{"compound": "NbAgCo4", "space_group": "F-43m", "system": "in the NbAgCu4 lattice", "method": "HSEsol", "calculated Eg [eV]": 0.00}
{"compound": "TaNb2Au6Ga3", "space_group": "Cmmm", "method": "HSE06", "N(E) within ~0.4 eV of EF [states/eV per atom]": 0.391}